First-principles data

1. m-O2Zr, La-Cl pair (La_Zr–Cl_O), charge +1, spin 1/2, on the O site with 3 Zr at a mean 2.09 Å, about C1 symmetry, nucleus: Zr with 6 O at 2.04 to 2.23 Å and 1 Cl at 2.60 Å, 4.94 Å from the atom with the most spin: PBEsol on HSE06 geometries (remark: this charge is never the stable one; the isotropic part is numerically unsure by about 3 MHz; the isotropic part lacks core polarization) isotropic ⁹¹Zr hyperfine coupling a -5.10 MHz
2. HfO4Zr (Pc), W-F pair (W_Hf–F_O), polar orthorhombic phase, Hf and Zr in alternate (001) planes, charge 0, spin 3/2, on the O site with 2 Hf and 1 Zr at a mean 2.11 Å, about C1 symmetry, nucleus: Zr with 7 O at 2.04 to 2.29 Å, 3.42 Å from the atom with the most spin: HSE06 (remark: hardly checked against measurements for such a metal; the isotropic part is numerically unsure by about 3 MHz; the isotropic part lacks core polarization) isotropic ⁹¹Zr hyperfine coupling a -4.97 MHz
3. tetragonal O4SiZr (I41/amd), P-F pair (P_Si–F_O), charge -1, spin 1/2, about C1 symmetry, nucleus: Zr with 7 O at 2.14 to 2.33 Å and 1 F at 2.18 Å, with the most spin: PBEsol on HSE06 geometries (remark: hardly checked against measurements for such a metal; this charge is never the stable one; much of the isotropic part may be the PAW potential's error; the isotropic part is numerically unsure by about 3 MHz; the orbital term is left out, and may be large; the isotropic part lacks core polarization) isotropic ⁹¹Zr hyperfine coupling a 41.7 MHz